Calculated properties

(101̄0)-oriented NbCrP surface in P6̄2m, 11.0 Å film / PBEsol / electronic density of states near the Fermi level (within about 0.2 eV): 0.736 states/eV per atom / spin polarization ratio near the Fermi energy: -16.42 % / largest on-site spin moment: 0.870 μB
tetragonal GeP in I4mm, (110) surface, 5.0 Å film / r2SCAN (remark: doubtful) / electronic density of states near the Fermi level (within about 0.2 eV): 0.451 states/eV per atom
(101̄0)-oriented Sr₂Au₃Al₆ surface in P6̄2m, 6.9 Å film / PBEsol (remark: doubtful) / electronic density of states near the Fermi level (within about 0.2 eV): 0.616 states/eV per atom
(101̄0)-oriented Zr₃Rh₂PdAl₃ surface in P6̄2m, 6.2 Å film / r2SCAN+SOC / electronic density of states near the Fermi level (within about 0.2 eV): 0.914 states/eV per atom